Computed values

| Crystal | Space group | Functional | Remark | Result |
|---|---|---|---|---|
| La2Co2AlSi | P4mm | MACE-MPA-0 (machine-learned potential) | without LO-TO splitting | top zone-centre optical mode 306 cm-1 |
| MnFeAl | P4/nmm | vdW-DF | - | net spin moment 0.60 μ_B/atom |